Formula; Space group; Method; Real relative permittivity (n² − k²) at 633 nm; ε_2 at 633 nm
RuIrSi₂; Cm, monoclinic; r²SCAN; 11; 13
La₂RhGe; Amm2, orthorhombic; r²SCAN; 1.3; 20
CsEuS2; P63/mmc; r2SCAN+rVV10; 4.2; 1.6
CuAu₆Ga; I4/mmm, tetragonal; r²SCAN; -13; 4.9
FeNi₂Cu; P4/mmm, tetragonal; r²SCAN; -6.4; 24
SrGa2Al2; P4/nmm; r²SCAN; 10; 29
Ba3Ge2Bi2; Immm; r2SCAN+rVV10; 4.7; 8.0
Mg6In5Ga; C2/m; r²SCAN; -13; 16